r2SCAN run on Sr2PtGa3 in Fmmm finished: Drude plasma frequency = 3.85 eV, root-mean-square Fermi velocity = 5.17 ×10⁵ m/s, bulk resistivity × electron mean free path = 19.0 ×10⁻¹⁶ Ω m², smallest principal plasma frequency = 1.83 eV, maximum Drude plasma frequency = 4.56 eV, figure of merit ρλ along the optimal transport axis = 13.6 ×10⁻¹⁶ Ω m²
r2SCAN run on RhV3C in C2/m finished: Drude plasma frequency = 1.93 eV, root-mean-square Fermi velocity = 1.47 ×10⁵ m/s, bulk resistivity × electron mean free path = 21.9 ×10⁻¹⁶ Ω m², smallest principal plasma frequency = 1.69 eV, maximum Drude plasma frequency = 2.25 eV, figure of merit ρλ along the optimal transport axis = 16.7 ×10⁻¹⁶ Ω m²
r2SCAN run on Rh6LaGeSb3 in P-6m2 finished: Drude plasma frequency = 3.26 eV, root-mean-square Fermi velocity = 3.70 ×10⁵ m/s, bulk resistivity × electron mean free path = 18.7 ×10⁻¹⁶ Ω m², smallest principal plasma frequency = 3.10 eV, maximum Drude plasma frequency = 3.34 eV, figure of merit ρλ along the optimal transport axis = 18.1 ×10⁻¹⁶ Ω m²
r2SCAN run on AgCu2PtSc4 in R-3m finished: Drude plasma frequency = 4.31 eV, root-mean-square Fermi velocity = 4.58 ×10⁵ m/s, bulk resistivity × electron mean free path = 12.8 ×10⁻¹⁶ Ω m², smallest principal plasma frequency = 4.21 eV, maximum Drude plasma frequency = 4.36 eV, figure of merit ρλ along the optimal transport axis = 12.5 ×10⁻¹⁶ Ω m²
r2SCAN run on Ga2In2Au4Sr3 in P-3m1 finished: Drude plasma frequency = 4.69 eV, root-mean-square Fermi velocity = 6.53 ×10⁵ m/s, bulk resistivity × electron mean free path = 16.3 ×10⁻¹⁶ Ω m², smallest principal plasma frequency = 3.83 eV, maximum Drude plasma frequency = 5.07 eV, figure of merit ρλ along the optimal transport axis = 14.3 ×10⁻¹⁶ Ω m²
r2SCAN run on Hf5Rh6Pd in Immm finished: Drude plasma frequency = 3.46 eV, root-mean-square Fermi velocity = 4.17 ×10⁵ m/s, bulk resistivity × electron mean free path = 18.1 ×10⁻¹⁶ Ω m², smallest principal plasma frequency = 2.90 eV, maximum Drude plasma frequency = 4.35 eV, figure of merit ρλ along the optimal transport axis = 11.7 ×10⁻¹⁶ Ω m²
r2SCAN run on Sr3PdSn3 in C2/m finished: Drude plasma frequency = 2.63 eV, root-mean-square Fermi velocity = 4.91 ×10⁵ m/s, bulk resistivity × electron mean free path = 36.3 ×10⁻¹⁶ Ω m², smallest principal plasma frequency = 1.98 eV, maximum Drude plasma frequency = 3.47 eV, figure of merit ρλ along the optimal transport axis = 22.1 ×10⁻¹⁶ Ω m²
r2SCAN run on Pd3MgB in Cm finished: Drude plasma frequency = 3.71 eV, root-mean-square Fermi velocity = 5.83 ×10⁵ m/s, bulk resistivity × electron mean free path = 23.0 ×10⁻¹⁶ Ω m², smallest principal plasma frequency = 3.09 eV, maximum Drude plasma frequency = 4.31 eV, figure of merit ρλ along the optimal transport axis = 18.8 ×10⁻¹⁶ Ω m²